Calculated properties

[r2SCAN+rVV10] 413 MAX phase AlTi4N3(0001) covered by face-centered cubic gold(111): separation work = 4.79 J/m², shortest interatomic distance across the interface = 2.77 Å, contact potential difference = 0.254 eV